Calculated properties

Within DFT (LDA), the (110) surface of YAl2N3 in Cmc21 (5.0 Å film) is found to have an EA of 1.99 eV. Within RPBE+D3, a neutral N monovacancy (site 3 of 3) in GaAl5N6 (gallium aluminum nitride) in P31m (36-atom supercell) is found to have a total spin magnetic moment of the cell of 1 Bohr magnetons and a maximum local spin moment of 0.144 Bohr magnetons. The (100) surface plane of NaAlGe (sodium aluminum germanide) in P4/nmm (8.4 Å thin film) was studied in PET-OMat-S (machine-learned potential), where its surface energy per unit area equals 0.55 J m⁻². Within DFT-PBE, the (001) surface of rock-salt PbTe in Fm-3m (12.9 Å film) is found to have an ionization potential of 4.75 eV. In experiments on PbTe (Fm-3m), the ionisation energy is 5 eV (photoemission threshold). ordered W0.25Mo0.75(0001) surface in R-3m (3.6 Å thin film) was studied in DFT-PBE, where its computed E_gap equals 0.00 eV. Within MS2, a 2D sheet of Tl2HF (remark: doubtful) is found to have an EA of 3.33 eV. Within PBE+D3, the (100) surface of Ga5As4Sb in Imm2 (8.2 Å film) (remark: doubtful: it includes the strain energy of another functional's geometry) is found to have a surface energy per unit area of 0.72 J m⁻². Within DFT-PBE, a film, in (110) orientation, of CoSi2 (cobalt silicide) (thickness ≈ 8 Å, Cu substituted for the outermost Si) is found to have a total magnetic moment per atom of 0.07 μB/atom. Within DFT (LDA), ordered Si0.5Ge0.5(11-20) surface in R-3m (H-passivated thin film, t = 7.9 Å) is found to have an ionization potential of 4.70 eV. Within revPBE, Te-site Se (site 3 of 3) in Au2PTe3I2 in Pm (doped with 8.33% selenium, biaxially strained by -1% in the ordered crystal's own (001) plane) (remark: doubtful) is found to have a density of states within about 0.4 eV of the Fermi energy of 0.370 states/eV per atom. Within DFT-r2SCAN, ordered In0.5Ga0.5As0.375P0.625 in Amm2 is found to have a V/N of 23.8 Å^3/atom. wurtzite AlN(10-10) surface (10.8 Å thin film) was studied in DFT-PBE, where its EA equals 2.92 eV. Experimentally, AlN (P63mc) has an electron affinity of 1.9 eV. Within DFT-PBE, ordered Cd0.25Zn0.75S0.5Se0.5 in P3m1 is found to have a computed largest energy gap near the Fermi level of 0.837 eV and a computed energy gap between occupied and unoccupied states of 0.837 eV. The (100) surface of TiNbGe2Si2 in C2 (4.3 Å film) was studied in DFT-PBE, where its density of states within about 0.2 eV of the Fermi energy equals 0.512 states/eV per atom. Within DFT-PBEsol, FeCo5 intermetallic in P-6m2 is found to have a density of states within about 0.4 eV of the Fermi energy of 1.212 states/eV per atom, a spin polarisation of the electronic states near the Fermi level of -26.26 % and a maximum local spin moment of 2.139 Bohr magnetons. LaSi2NbO8 in I-4m2 was studied in DFT-PBE, where its computed E_gap equals 2.30 eV.